DFT results

Ge1 In1 La2 (Amm2), (010) surface plane, 9.2 Å slab by DFT-PBEsol => work function 3.07 eV
Ca3PdCu, (010) film, about 8 Å thick (on the ordered crystal's own axes) by DFT-PBEsol => work function 2.98 eV